Within DFT-r2SCAN, the (001) face of NbPt2 [Immm, orthorhombic] is found to have an electron work function of 5.2 eV.
The (20-1) face of GeMoO4 [C2/m, monoclinic] was studied in DFT-r2SCAN, where its electron work function equals 5.2 eV.
Within DFT-PBEsol, the (10-12) face of ScHfSn [P6_3/mmc, hexagonal] is found to have an electron work function of 3.8 eV.
Within DFT-r2SCAN, the (11-3) face of YNi3Si2 [C2/m, monoclinic] is found to have an electron work function of 4.3 eV.
Within DFT-r2SCAN, the (131) face of Y6BeSe5 [C2/m, monoclinic] is found to have an electron work function of 2.9 eV.
Within DFT-r2SCAN, the (105) face of Ti4Cd3 [I4/mmm, tetragonal] is found to have an electron work function of 4.0 eV.
Within DFT-r2SCAN, the (110) surface of Hf3Os [I-42m] is found to have an electron work function of 3.8 eV.
The (112) face of Ta4BeAl [P4/mcc, tetragonal] was studied in DFT-r2SCAN, where its electron work function equals 4.1 eV.
The (111) surface of FeCoB [Fmmm] was studied in DFT-r2SCAN, where its electron work function equals 4.4 eV.
The (112) face of PrHg6 [P4/mmm, tetragonal] was studied in DFT-r2SCAN, where its electron work function equals 3.8 eV.
The (310) face of TiTc [Pm-3m, cubic] was studied in DFT-r2SCAN, where its electron work function equals 3.7 eV.
The (123) face of Ca3Pd2Zn9 [Immm, orthorhombic] was studied in DFT-r2SCAN, where its electron work function equals 3.6 eV.